DFT results

| Compound | Case | Method | Remark | Result |
|---|---|---|---|---|
| bare a-InGaZnO4 | C atom (bonded to 3 H and C; 0.5 Å above the adsorbate-free surface's top heavy atom; one of 3 alike) of intact adsorbed Si(OEt)4, θ = 0.86 nm⁻² | r²SCAN on r²SCAN+rVV10 geometries | one small patch, and a learned potential made the glass; at best metastable, as a reacted form is lower | Bader charge of C (ground state) 0.04 e; Bader charge of C (with the core hole, counting its charge) -1.11 e; adsorbate's gain of Bader electrons with the core hole (which overstates the charge transfer) 0.11; range of the initial-state C 1s shifts over the like atoms (highest less lowest) 0.22 eV |
| SiOCH, modeled as methylated amorphous SiO2 with 2.8 Si-CH3 and 1.4 OH per nm² | reaction O-H* + AlCl3 → O-AlCl2* + HCl at a full inhibitor layer of (dimethylamino)trimethylsilane (bound by SiMe3(NMe2) + H* → SiC3H9* + C2H7N; 0.7 per nm²), 1.45 nm² supercell, gas pressure 10 Pa | transition-state theory on r²SCAN+rVV10 | not checked against measurements; from a constrained structure, not a true saddle; one patch of a glass that a learned potential made; the slab may have a lower form; with estimated vibrations | log10 of the net rate per site in s⁻¹, ignoring competing reactions (150 °C) -7.4; log10 of the net rate per site in s⁻¹, ignoring competing reactions (250 °C) -5.7; log10 of the net rate per site in s⁻¹, ignoring competing reactions (350 °C) -4.8 |